Simulation summary

Q: What does G0W0 from r2SCAN + r2SCAN relaxation energies give for bismuth incorporated on the cerium sublattice in ceria (CeO2) (remark: spin-orbit coupling matters here, and is left out; r2SCAN misplaces the host's 4f levels; the host's gap may be too narrow; not converged with the cell's size; not checked against measurements)?
A: The transition level ε(+/−) measured from the VBM is 1.18 eV.

Task: estimate the rev-vdW-DF2//r2SCAN+rVV10 result for the etch step *PH + HBr(g) → Br (on 1 Ga) + *PH-H (HBr splitting its H-Br bond; once the site has reacted with 1 HBr) on bare GaP(110) (1.25 nm² cell) (remark: not checked against measurements).
Answer: reaction energy with the separated reactants as the zero of energy -0.59 eV